1. CrB-type AlZr (Cmcm, orthorhombic), Ta dopant on a Zr site (TaZr), 1/12 substitution: SG4 (remark: doubtful: it includes the strain energy of another functional's geometry) substitution energy E_sub 0.6 eV
2. ilmenite-type TiZnO3, Mo dopant on a Ti site (MoTi), 1/8 substitution: r2SCAN meta-GGA substitution energy E_sub 4.9 eV
3. ScPt2Sn (P63/mmc), Ga substituting for Sn, 1 in 8: OFR2 (remark: doubtful: it includes the strain energy of another functional's geometry) substitution energy E_sub -0.2 eV
4. C11b Cr2Al (I4/mmm), Ir substituting for Cr, 1 in 18: GGA-PBEsol substitution energy E_sub -1.1 eV
5. LuSBr (Pmmn), As substituting for S, 1 in 8: vdW-DF-C09 (remark: doubtful: it includes the strain energy of another functional's geometry) substitution energy E_sub 3.5 eV
6. monoclinic bismuth indium selenide Bi3InSe6 (Cm, monoclinic), Si dopant on a Bi site (SiBi) (site 1 of 3), 1/9 substitution: r2SCAN+D3(BJ) substitution energy E_sub 0.9 eV
7. hexagonal WSi2 (P6222, hexagonal), Cu dopant on a Si site (CuSi), 1/18 substitution: r2SCAN meta-GGA substitution energy E_sub 0.0 eV
8. PdAgZn2 (Fm-3m), Cu substituting for Pd, 1 in 8: SOGGA (remark: doubtful: it includes the strain energy of another functional's geometry) substitution energy E_sub 1.0 eV
9. hexagonal intermetallic MoIr3 (P63/mmc, hexagonal), Ti dopant on a Mo site (TiMo), 1/6 substitution: TM (remark: doubtful: it includes the strain energy of another functional's geometry) substitution energy E_sub -1.8 eV
10. monoclinic intermetallic Ru2Pt5AgAl7 (Cm, monoclinic), Si dopant on an Al site (SiAl) (site 4 of 7), 1/21 substitution: r2SCAN meta-GGA substitution energy E_sub 0.0 eV
11. tetragonal Co2SrGeP (I4mm, tetragonal), Pb dopant on a Ge site (PbGe), 1/5 substitution: BEEF-vdW (remark: doubtful: it includes the strain energy of another functional's geometry) substitution energy E_sub 1.4 eV
12. TiAl2 (I41/amd), Li substituting for Ti, 1 in 8: GGA-PBEsol substitution energy E_sub 1.2 eV